DFT results

Formula & Case & Functional & Remark & log10 uptake selectivity (rate on H-terminated Si over rate on SiO$_2$) at 250 °C \\
\hline
H/Si(100)-(2×1) (1 H per dimer atom) vs a-SiO$_2$ (OH density 4.1 nm⁻²) & initial uptake of MoCl5 after the inhibitor (dimethylamino)trimethylsilane (100 Pa; a full layer wherever it stays), precursor pressure at the surface 10 Pa & transition-state theory on rev-vdW-DF2//r2SCAN+rVV10 (no better than guessing on published processes) & this method missed its lab check on sticking probabilities; first steps on ideal surfaces, not a film's selectivity; one patch of a glass that a learned potential made; the slab has a lower form; this approach missed its lab check on selectivity & 12.4 \\